DFT results

Q: What does HISS give for a C dangling bond (backed by three C, a C on a Si site of the top layer) with As in place of the C near the interface of SiO2 on the polar faces of 4H-SiC (model 4) (4H-SiC(0001) Si-face/SiO₂, interface no. 1, 1.1 Å on the semiconductor side) (remark: one site in one model; one charge is only metastable; the same calculation in HSE06 missed its lab check)?
A: The +2/+1 CTL referenced to the 4H-SiC VBM is -0.41 eV and the 0/-2 CTL referenced to the 4H-SiC VBM is 4.46 eV.